First-principles data

Compound	Symmetry	System	Method	Result
hexagonal BN	P-6m2	substitutional Sn on the B site (site 1 of 2), substituted fraction x = 1/18	rev-vdW-DF2	a 2.528 angstrom; unit-cell edge length c 7.548 angstrom; average nearest-neighbor distance at the 3-coordinate dopant site 2.018 angstrom; relative change in mean atomic volume 18.11 %
rhombohedral Li$_2$TaNbO$_6$	R3	substitutional W on the Nb site, substituted fraction x = 1/4	DFT (PBEsol)	a 5.144 angstrom; unit-cell edge length c 13.76 angstrom; average nearest-neighbor distance at the 6-coordinate dopant site 1.944 angstrom; relative change in mean atomic volume -0.048 %